Calculated properties

Ba1 F1 La1 S2(100) slab [No. 129], thickness t = 8.3 Å / HSE06 / ionization potential 5.70 eV
Hf3 Pt1 S8, neutral V_S (site 1 of 4) in a sheet, 36-site supercell / HISS / ionization potential 6.68 eV
Se10 Sn2 Ti1 Zr2 [No. 12], 2D sheet, thickness of 2 layers / r2SCAN / ionization potential 6.00 eV
Mg1 O3 Zn2(101̄0) slab [No. 164], thickness t = 10.4 Å / PBEsol / ionization potential 5.23 eV
Al1 Bi1 Te3(110) slab [No. 11], thickness t = 11.1 Å / HLE17 / ionization potential 6.64 eV
YFBr2 [P63/mmc], sheet, 1 layer / rev-vdW-DF2 / ionization potential 7.60 eV
F2 Nb1 S2 [No. 2], 2D sheet, 1-layer / rVV10 / ionization potential 5.62 eV
Ag1 Ba2 O6 Sb1(100) slab [No. 87], thickness t = 11.2 Å / vdW-DF-cx / ionization potential 5.36 eV
I1 O2 Ta1 [No. 63], 2D sheet, 1-layer / HSE06+D3 / ionization potential 6.14 eV
Sb5 Sc1 Se3 Te6 [No. 8], 2D sheet, thickness of 2 layers / r2SCAN (remark: doubtful) / ionization potential 5.17 eV
barium titanate (BaTiO₃) [No. 15], (001) facet, thickness t = 5.9 Å / TM / ionization potential 5.43 eV
Sn3O4 [Pbam], (100) surface, 10.9 Å film / vdW-DF-C09 / ionization potential 5.41 eV
ordered Sn₀.₂Ge₀.₈S₀.₈Te₀.₂(112̄0) slab [No. 160], thickness t = 7.8 Å / TM / ionization potential 4.84 eV
La2 Ni1 O6 Ti1(010) slab [No. 14], thickness t = 5.5 Å / optPBE-vdW / ionization potential 4.60 eV
Ga6 P5 Sb1(010) slab [No. 8], thickness t = 17.6 Å / HSE06 / ionization potential 5.06 eV
beta-RbCrCl₃(110) slab, thickness t = 12.0 Å / r2SCAN (remark: not the ground state) / ionization potential 3.77 eV
Cl2 Pt1 S2 [No. 12], 2D sheet, 1-layer / r²SCAN+rVV10 / ionization potential 7.02 eV
RuSe2 [C2/m], sheet, 2 layers / rMS-RPBEl / ionization potential 4.94 eV
lithium oxide (Li₂O) [No. 136], (001) facet, thickness t = 18.4 Å / mTASK / ionization potential 4.68 eV
AuGaTe3 [P-1], (010) surface, 12.8 Å film / HISS / ionization potential 5.03 eV
InAl4PAs4 [Cm], (010) surface, 4.0 Å film / PBEsol / ionization potential 5.62 eV
Nb1 O5 V1(010) slab [No. 11], thickness t = 7.4 Å / HISS / ionization potential 8.67 eV
Au1 Mg1 P1(112̄0) slab [No. 156], thickness t = 10.3 Å / r2SCAN / ionization potential 4.87 eV
CsAgCl2, (001) film, about 11 Å thick, with Na for the outermost Ag / PBEsol / ionization potential 5.36 eV